Ca2K3F7 (I4/mmm)
functional: PBEsol
remark: doubtful
hole mass (harmonic mean over directions): 5.590 m_e